{"compound": "LaOsRhB2", "space_group": "F222", "method": "r²SCAN", "absorption of a small sphere in water (400 to 700 nm) [μm²/μm³]": 12, "absorption of a small sphere in water (700 to 1350 nm) [μm²/μm³]": 5.3}
{"compound": "CuSnF6", "space_group": "P-1", "method": "r²SCAN", "elastic constant (C11) [GPa]": 59.3, "elastic constant (C12) [GPa]": -3.7, "elastic constant (C13) [GPa]": 29.1, "elastic constant (C22) [GPa]": 43.2, "elastic constant (C23) [GPa]": 25.0, "elastic constant (C33) [GPa]": 87.5}
{"compound": "MnPd2Cu", "space_group": "Fm-3m", "method": "r²SCAN", "volume [Å³ per atom]": 14}
{"compound": "Y5Te2", "space_group": "C2/c", "method": "r2SCAN+rVV10", "nearest neighbours (Y–Te) [Å]": 3.03}
{"compound": "CaCuGaGe2", "space_group": "I-4m2", "method": "r²SCAN", "field gradient Vzz (Ca) [×10²¹ V/m²]": 0.56, "field gradient's asymmetry (Ca)": 0.00, "quadrupole coupling size (Ca) [MHz]": 0.557, "highest NQR line (Ca) [MHz]": 0.119, "field gradient Vzz (Cu) [×10²¹ V/m²]": -2.10, "field gradient's asymmetry (Cu)": 0.00}
{"compound": "Na3Cr2TiTe6", "space_group": "C2/m", "method": "HSE06", "calculated band gap [eV]": 0.5}
{"compound": "Y2Rh2Al", "space_group": "Immm", "method": "r²SCAN", "states at the Fermi level per eV per atom of its element (Y 4d)": 0.52, "states at the Fermi level per eV per atom of its element (Rh 4d)": 0.30, "states at the Fermi level per eV per atom of its element (Al 3p)": 0.54}
{"compound": "La2Mg3Pt2Al", "space_group": "Cm", "method": "r²SCAN", "bulk modulus [GPa]": 69}
{"compound": "Ti2Al", "space_group": "Cmcm", "method": "r²SCAN", "log moment slope with log volume": 4.61, "hydrostatic bulk modulus [GPa]": 109}
{"compound": "Gd5Ge3C", "space_group": "P6_3/mcm", "method": "r²SCAN", "field gradient Vzz (Ge) [×10²¹ V/m²]": 14.6, "field gradient's asymmetry (Ge)": 0.19, "quadrupole coupling size (Ge) [MHz]": 69.4, "highest NQR line (Ge) [MHz]": 11.5, "field gradient Vzz (C) [×10²¹ V/m²]": -0.94, "field gradient's asymmetry (C)": 0.04}
{"compound": "Ca4LuO(BO3)3", "space_group": "Cm", "method": "r²SCAN", "mean Bader basin volume (Ca) [Å³]": 11.7, "mean Bader basin volume (Lu) [Å³]": 12.4, "mean Bader basin volume (B) [Å³]": 1.6, "mean Bader basin volume (O) [Å³]": 15.5}
{"compound": "Ba4Cu2Sc2O9", "space_group": "Fmmm", "method": "r²SCAN", "bulk modulus [GPa]": 103}
{"compound": "Ba4NpSe6", "space_group": "R-3c", "method": "r2SCAN+rVV10", "magnetisation [T]": 0.097}
{"compound": "FeAgZn6", "space_group": "P4/mmm", "method": "r²SCAN", "bulk modulus [GPa]": 109}
{"compound": "ScTiNi2H6", "space_group": "Amm2", "method": "r²SCAN", "nearest neighbours (Ni–H) [Å]": 1.60, "nearest neighbours (Ti–H) [Å]": 1.97, "nearest neighbours (Sc–H) [Å]": 2.08}
{"compound": "Y5Pd2Te", "space_group": "I4/mcm", "method": "r²SCAN", "calculated band gap with spin-orbit coupling [eV]": 0.00}